We ran DFT-PBEsol on Au₂Cu₃ intermetallic (space group I4/mmm, No. 139) (3 GPa) and found that its softest optical mode frequency at q = 0 (negative if unstable) is 86.66 1/cm.

We ran DFT-PBEsol on BaCu₂SeSiTe₃ (space group Cm, No. 8) and found that its softest optical mode frequency at q = 0 (negative if unstable) is 24.08 1/cm.

We ran PBEsol+D3(BJ) on MgHgS₂ (magnesium mercury sulfide) (space group R3̄m, No. 166) and found that its softest optical mode frequency at q = 0 (negative if unstable) is 79.39 1/cm, its mean clamped-ion dielectric constant is 6.245, its directionally averaged long-wavelength refractive index is 2.499 and its optical anisotropy Δn (ne − no) is 0.940.

We ran DFT-PBEsol on WRu₂Cu intermetallic (space group Fm3̄m, No. 225) and found that its softest optical mode frequency at q = 0 (negative if unstable) is 140.2 1/cm.

When InAl4AsSb4 (space group R3m) is calculated with PET-OMAD-S (machine-learned potential), the softest optical mode frequency at q = 0 (negative if unstable) is 34.19 1/cm.

We ran DFT-r2SCAN on SrHgCu₂As₂ (strontium mercury copper arsenide) (space group P3̄m1, No. 164) and found that its softest optical mode frequency at q = 0 (negative if unstable) is 49.77 1/cm.

We ran DFT-r2SCAN on Co₂Ge₂STe₃ (space group R3m, No. 160) and found that its softest optical mode frequency at q = 0 (negative if unstable) is 18.30 1/cm.

When PtZrF₆ (platinum zirconium fluoride) (space group R3̄, No. 148) is calculated with DFT-r2SCAN (remark: doubtful: the cell's symmetry or starting geometry may have kept it from a lower structure), the softest optical mode frequency at q = 0 (negative if unstable) is -38.12 1/cm.